Simulation summary

crystal & space group & system & functional & remark & result \\
\hline
bare Si(111), with adatoms and rest atoms (2×2) & - & O atom (in C5H7O2; bonded to C, and to Si of the surface; one of 2 alike) of reacted acetylacetone (enol) (split into C5H7O2 (on Si) and H (on Si)), coverage 0.65 per nm² & PBEsol ΔSCF on r²SCAN+rVV10 geometries & not checked against measurements; the real surface's full reconstruction is left out; other products may be lower; less sure, as electrons probably drifted into a level that the hole pulls down & ΔBE(O 1s) relative to gas-phase acacH (O bonded to C) 0.25 eV \\
Al(C2H5)F2(ads) → AlF2(ads) + C2H5(ads) on Al-terminated ZrAl3-type ZrAl3(110) & - & - & harmonic transition-state theory on rev-vdW-DF2 & this method missed its lab check on barriers & log10 of the forward rate coefficient in s⁻¹ at 200 °C 7.7; log10 of the forward rate coefficient in s⁻¹ at 300 °C 8.6; log10 of the forward rate coefficient in s⁻¹ at 400 °C 9.2; log10 of the backward rate constant in site⁻¹ s⁻¹ at 300 °C and unit coverages 11.5; log10 of the reaction probability per gas-surface collision at 300 °C 0.0 \\
N2H4* → NH2NH* + H* on EtCp-precovered Mo(110) (2.3 EtCp/nm²) & - & 1.75 nm² cell & harmonic transition-state theory on optB88-vdW//rev-vdW-DF2 & the same calculation in rev-vdW-DF2 missed its lab check on clean surfaces' barriers; any barrier to entering the layer is left out & common logarithm of the reaction probability per surface collision from the gas phase at 300 °C, layer blocking not included -0.2 \\
monoclinic HfO2 & P21/c & In on Hf's site next to Nb on Hf's site, charge +1, spin 1/2, about C1 symmetry, nucleus: Hf with 7 O at 2.04 to 2.20 Å, 2.14 Å from the atom with the most spin & HSE & the isotropic part lacks core polarization & Hf-177 isotropic HFCC -18.6 MHz; axial part (A∥ − A_iso)/2 of the ¹⁷⁷Hf hyperfine tensor -0.78 MHz \\
a free-standing (001) film of 6 cation layers cut from β (C2/m) Ga2O3 & - & indexed on a 12.2 × 3.0 × 5.8 Å cell, at -2% biaxial strain, bare & one-shot HSE06 on r²SCAN+rVV10 orbitals and geometries & this method missed its lab check; the k-mesh can miss a band edge & average bulk-referenced IP of the two surfaces 10.68 eV \\
rutile SnO2 & P42/mnm & Sn-site Cd (Cd_Sn), in its lowest form at each charge & r²SCAN & not checked against measurements & relaxation volume for q = -2, EF at the VBM 11.0 Å^3; relaxation volume at charge -2, Fermi level at the bottom of the conduction band -6.2 Å^3; formation energy shift per percent of tensile biaxial (001) strain, q = -2, at EF = EV -164 meV/%; strain derivative of the defect formation energy under uniaxial tension along [100], charge state -2, Fermi level at the VBM -33 meV/% \\
GeH4 on GaN(0001) where each top Ga atom carries either NH2 (three in four) or NH3 (one in four) & - & coverage 0.95 per nm², intact & r²SCAN+rVV10 & not checked against measurements; the slab has an unscreened polarization field & electronic adsorption energy ΔE_ads, exothermic negative -0.22 eV \\
near-interfacial V_O in an amorphous ZrO2/SiO2 bilayer, both layers amorphous & - & 2.0 Å into the amorphous ZrO2 from interface 2, at a site bonded to 3 Zr & r²SCAN & one site in one model; one charge is only metastable; the glass itself may hold the carrier; not converged with the cell's size; a lower structure may be missing; the same calculation in HSE06 missed its lab check & +2/+1 CTL referenced to the VBM of amorphous ZrO2 4.07 eV \\
Co_Cu defect 5.4 Å below the Cu(100) surface & - & - & rev-vdW-DF2 & a lower magnetic state may have been missed & z(Co) − z(top atoms of clean surface) -5.37 Å; deviation of the cobalt atom from the regular lattice position 0.01 Å; Co–Cu NN distance 2.53 Å; net Bader charge of Co -0.01 e; largest atomic displacement in the host lattice 0.03 Å \\
sublimation Sr2(iPr-guan)4(s) → Sr2(iPr-guan)4(g) & - & molecular crystal, space group P-1, 2 formula units per primitive cell & PBE0-D4//rev-vdW-DF2 & the same calculation in rev-vdW-DF2 missed its lab check on differences between like compounds & static energy of sublimation ΔE_sub, phonons and molecular vibrations excluded 155.3 kJ mol⁻¹; ΔH_subl at 298 K (est., static energy less 2RT) 150.4 kJ mol⁻¹; static sublimation energy (D4 dispersion term only) 196.4 kJ mol⁻¹ \\
alpha-quartz GeO2 & P3121 & P-vacancy pair (P_Ge–V_O), charge -1, atom: Ge with 3 O at 1.77 to 1.79 Å and 1 Ge at 2.48 Å, 1.4 Å from the defect & HSE06 ΔSCF on r²SCAN geometries & such values missed their lab check & Ge 2p BE shift vs. pristine crystal -0.76 eV \\
NiCl2(ads) → NiCl(ads) + Cl(ads) on Ni-terminated δ-Ni2Si(100) (axes b < a < c), O-precovered at 9.6 nm⁻² & - & 1.05 nm² cell & optB88-vdW//rev-vdW-DF2 & the same calculation in rev-vdW-DF2 missed its lab check on clean surfaces' barriers; the surface itself rearranges; an adsorbed state may be short-lived; it may split as it lands; the layer has a lower arrangement that the search missed; the barrier may be too high, as the path starts above the reactants' lowest state; the layer rearranges into a higher form than its reference, and a lower one may exist; may include a further rebuilding of the surface; the saddle is mainly another motion than the bond's breaking & energy barrier for the surface reaction from the adsorbed initial state 0.65 eV \\
β-Si3N4(0001) with 6.0 NH2/nm² and 6.0 NH/nm² & - & gain peak (mostly the bend of NH bonded to two Si) in the infrared difference spectrum (after less before, reacting groups only, field normal to the surface, 20 cm-1 line width) of the step N-H* + N-Hf(NH2)3* → (N)2Hf(NH2)2* + NH3 (earlier: HfCl4 binds at N-H and loses Cl as HCl, then NH3 replaces the grafted group's Cl with NH2, releasing HCl (three times)), 1.5 nm² cell & r²SCAN+rVV10 & such values missed their lab check in r2SCAN+rVV10; the product may have lower forms & harmonic frequency ω 1196 cm⁻¹ \\
SiO2/Si(110) interface with a nearby oxygen vacancy & - & 4.3 Å into the amorphous SiO2 from interface 1, at a site bonded to 2 Si & r²SCAN & one site in one model; shallow levels aren't counted & most stable charge state over the full Si bandgap 0.00 e \\
AlN & - & Al-site Co (Co_Al), charge -1, spin 3/2, about C3v symmetry, nucleus: N with 4 Al at 1.89 to 1.90 Å, 3.09 Å from the atom with the most spin & HSE & - & ¹⁴N Fermi contact hyperfine constant 0.65 MHz; nitrogen-14 anisotropic hyperfine parameter (A∥ − a)/2 0.30 MHz; ¹⁴N NQCC -0.02 MHz; Voronoi spin population of the atom 0.009 electrons; l = 0 projected spin population in the atom's PAW sphere 0.001 electrons; PAW-sphere p spin population of the atom 0.005 electrons \\
gas-phase dissociation In(NH2)(NHtBu)2 → In(NH2)(NHtBu) + NHtBu & - & - & ωB97M-V//ωB97X-D3(BJ) & not checked against measurements & energy required to break the bond at T = 0 K 2.86 eV \\
amorphous In-Ga-O with In:Ga = 2:1 & - & Ga atom (with a share of the trapped electrons; neighbours O at 1.85, 1.87 and 1.89 Å; nearest metal In at 2.79 Å; 1.69 Å from the defect) at an O vacancy (charge 0; the missing O was bonded to 2 In and 1 Ga; nearest metals In at 1.6 Å, Ga at 1.7 Å, In at 2.6 Å, In at 3.3 Å and In at 3.6 Å) & HSE06 on r²SCAN geometries & such values missed their lab check; a learned potential made the glass; the sign means little, as η is near 1 & ⁷¹Ga quadrupolar coupling constant C_Q 10.6 MHz; ηQ 0.79 \\
gas-phase reaction of Ta(CH3)3Cl2 with CH3C(O)OH to form Ta(CH3C(O)O)(CH3)2Cl2 by proton transfer and CH4 elimination & - & - & transition-state theory with Eckart tunneling on PBE0-D3(BJ)//ωB97X-D3(BJ) & the same calculation in ωB97M-V missed its lab check on rates & log10 rate constant (cm3 molecule-1 s-1, 100 °C, high-P limit) -16.4; log10 rate constant (cm3 molecule-1 s-1, 200 °C, high-P limit) -16.3; log10 rate constant (cm3 molecule-1 s-1, 300 °C, high-P limit) -16.2; log10 rate constant (cm3 molecule-1 s-1, 400 °C, high-P limit) -16.0 \\
amorphous In-Zn-O with In:Zn = 1:1 & - & O atom (bonded to 1 In and 3 Zn; 3.28 Å from the defect) at interstitial H (charge -1; as H on metal; nearest metals Zn at 1.7 Å, Zn at 1.7 Å, Zn at 2.1 Å, In at 3.4 Å and Zn at 3.5 Å) & LAK on r²SCAN geometries & such values missed their lab check; a learned potential made the glass; usually not the lowest form at this charge; includes a lasting rearrangement of the glass & nuclear quadrupole coupling constant C_Q of ¹⁷O 2.86 MHz \\
gaseous Ga(iPr)2 & - & name: diisopropylgallium & binary-encounter-Bethe (BEB) theory on G0W0 levels//ωB97X-D3(BJ) & not checked against measurements & electron energy at the peak of the ionisation cross section 70 eV \\
α-cristobalite SiO2(101) with a single-silanol density of 4.9 nm⁻² & - & band of the antisymmetric Ga-C stretch of CH3 bonded to Ga (2 modes per cell) at the reacting site after the step Hf-O-H* + GaMe3 → Hf-O-GaMe2* + CH4 (earlier: HfCl4 binds at O-H and loses Cl as HCl, then H2O replaces the grafted group's Cl with OH, releasing HCl (three times)), 1.6 nm² cell & r²SCAN+rVV10 & the product may have lower forms & average length of the stretching bonds 1.949 Å; Cartesian interatomic force constant along the bond 12.6 eV/Å² \\
(0001) face of bare rhenium & - & ordered monolayer of the carboxylic acid C7H6O2 (R-COOH → RCOO* + ½ H2, R = phenyl), 4.36 molecules per nm², 2 per cell & rev-vdW-DF2 & this kind of calculation missed its lab check; such changes were mostly too negative; a ring has leant over, and binds through its carbons & change in work function after coating (Δφ) -1.47 eV \\
zinc blende AlN with In on 8.33% of the cation sites and Y on 8.33% of the cation sites & - & stress-free, one quasi-random Al40In4Y4N48 cell & LDA & not checked against measurements & a-axis lattice constant 4.458 Å \\
acid dissociation [Pb(C6H5O2)(H2O)2]⁺ ⇌ [Pb(C6H4O2)(H2O)2] + H⁺ in water & - & ligand, in any protonation state: catecholate & ωB97M-V/C-PCM//B3LYP-D4 with no outer waters and a literature proton hydration energy & the same calculation in ωB97M-V/SMD missed its lab check & acid dissociation constant (pKa) at 25 °C -0.4 \\
InP & - & Si-vacancy pair (Si_In–V_In), charge -1, spin 1/2, about C1 symmetry, nucleus: In with 4 P at 2.54 to 2.57 Å, 2.55 Å from the atom with the most spin & HSE & the isotropic part lacks core polarization & smallest-magnitude principal value of the ¹¹⁵In hyperfine tensor -90.5 MHz; indium-115 hyperfine tensor eigenvalue with the second-largest absolute value -96.1 MHz; principal ¹¹⁵In hyperfine coupling constant of largest magnitude -102 MHz \\
OH⁻-mediated Si–N bond breaking in the SiF3-N(SiH3)2 cluster model of silicon nitride in water & - & no further explicit waters, etchant at 1 mol/L, associative path & PBE0-D3(BJ)/SMD//B3LYP-D4 & this method missed its lab check; with so few waters the barrier may be far off; ωB97M-V's Si-N barriers are far below those from measured etch rates & overall free-energy barrier ΔG‡ (25 °C, largest climb from the reactants or any earlier minimum) 91.6 kJ mol⁻¹; base-10 logarithm of the per-bond Eyring rate in s⁻¹ at 25 °C and an etchant concentration of 1 mol L⁻¹ -3.2 \\
one N atom on free-standing monolayer h-BN with a four-atom hole (one N and its three neighbours) whose 6 rim atoms are replaced by O & - & - & r²SCAN+rVV10 & barely checked against measurements; a lower state that displaces an atom of the sheet isn't counted & binding energy Eb at the lowest-energy site (with respect to the isolated atom, positive for binding) 0.11 eV; deepest-site binding energy relative to ½ N2 (negative if favourable) 4.66 eV; change in adsorption energy from the pristine sheet to the deepest site, negative if more strongly bound 0.06 eV \\
solid Fe(C6H4N)(C5H5) (C6H4N has SMILES [N-]=C=C1C=CC=C1) & - & molecular crystal, space group P212121, 4 formula units per primitive cell & rev-vdW-DF2 & this method missed its lab check on differences between like compounds; melting and decomposition are ignored; this method overstates metal-organics' vapor pressures, on average over tenfold; this functional's sublimation energies depend on the pseudopotentials & base-10 logarithm of the vapor pressure in Pa at 25 °C -1.3; base-10 logarithm of the vapor pressure in Pa at 50 °C 0.0; base-10 logarithm of the vapor pressure in Pa at 100 °C 2.1; base-10 logarithm of the vapor pressure in Pa at 150 °C 3.6; equilibrium sublimation temperature at p = 1 Torr 375 K \\
H2_ad → 2 H_ad on Rh(211) with a preadsorbed Cl layer of 5.6 atoms nm⁻² & - & 1.07 nm² cell & rev-vdW-DF2 & not checked against measurements & ΔE of reaction with adsorbates at infinite separation -0.49 eV \\
WSe2 & - & Se primary knock-on atom (PKA), 2H polytype, bonded to 3 W, 150-atom cell at 0 K, at r2SCAN+rVV10's lattice, kicked about 3° off the line of one of its bonds, away from that neighbour, 98° from pointing at a bonded neighbour, 133° from the c axis, on a line that passes 2.3 Å from the Se atom 3.0 Å ahead, one trajectory after a recoil of 10.9 eV & RPBE on r²SCAN geometries & not checked against measurements & trajectory maximum of E_pot − E_pot(perfect crystal) 9.17 eV \\
amorphous silicon oxycarbide with 9% C and no H (modelled as Si42C10O64) & - & reaction Si-C + CH3OH → Si-OCH3 + H-C of one molecule with one Si-C bond, mean over 3 typical bonds & r²SCAN+rVV10 & barely checked against measurements; the glass is a bond-switching model; probably about 0.2 eV too low, to judge by coupled cluster on molecules & transition-state energy relative to the gas-phase molecule and pristine glass 2.72 eV \\
(111) face of bare gold & - & ordered monolayer of the thiol C11H24OS (R-SH → RS* + ½ H2, R = 11-hydroxyundecyl), 5.49 molecules per nm², 2 per cell & BEEF-vdW on rev-vdW-DF2 geometries & this kind of calculation missed its lab check; without the metal adatoms that real thiolates bind; such changes were mostly too negative; without the herringbone reconstruction & change in work function after coating (Δφ) -0.64 eV \\